{"compound": "Sc3AlN4", "space_group": "R-3m", "method": "r²SCAN", "theoretical VBM–CBM gap [eV]": 0.62}
{"compound": "orthorhombic W2TaSi6", "space_group": "Fmmm", "method": "PET-OMAD-S (machine-learned potential)", "B0 [GPa]": 201}
{"compound": "BaSrTe2", "space_group": "R-3m", "system": "+3% uniaxial strain along [11-20], other dimensions held", "method": "GGA-PBEsol", "static k value": 12.8}
{"compound": "rhombohedral Ti2Co3Al", "space_group": "R-3m", "system": "in the Sc2Co3Al lattice", "method": "HSE", "remark": "doubtful: it relaxed to a cell whose proportions differ from the given one's by over 8%; without LO-TO splitting", "highest optical phonon frequency at Γ [cm^-1]": 463}
{"compound": "rhombohedral ordered In0.5Al0.5P", "space_group": "R3m", "system": "(11-20)-plane biaxial strain: +3%, cell clamped out of plane", "method": "GFN1-xTB (tight binding)", "E(ε) − E(0) [meV atom⁻¹]": 20.20, "average of the two in-plane principal stresses (tension taken as positive) [GPa]": 4.235}
{"compound": "rhombohedral NiSnF6", "space_group": "R-3", "method": "HSE", "theoretical VBM–CBM gap [eV]": 5.37}
{"compound": "MgBeCd4Se2Te4", "space_group": "C2", "system": "-1% uniaxial strain along [010]", "method": "BEEF-vdW", "V/N [Å^3/atom]": 31.6}
{"compound": "orthorhombic RuSi", "space_group": "Pnma", "method": "MS-B86bl", "density of states within about 0.4 eV of the Fermi energy [states/eV per atom]": 0.625}
{"compound": "rhombohedral AgCuF6", "space_group": "R-3", "system": "+2.4% (11-20) biaxial strain", "method": "HSE", "remark": "doubtful: two programs disagree under PBEsol", "E(ε) − E(0) [meV atom⁻¹]": 4.638}
{"compound": "monoclinic In3GaP2Sb2", "space_group": "C2/m", "system": "in the In3GaAs2Sb2 lattice", "method": "HSE", "lowest Γ-point phonon frequency excluding acoustic modes (imaginary reported as negative) [cm^-1]": -101.1}
{"compound": "tetragonal Na2HfCl4Br2", "space_group": "I4/m", "method": "DD-RSH-CAM", "theoretical minimum vertical band gap [eV]": 6.722}
{"compound": "tetragonal CoNiAg", "space_group": "I4mm", "method": "GAM", "remark": "doubtful: it includes the strain energy of another functional's geometry", "formation energy from the elements [eV per atom]": 0.30}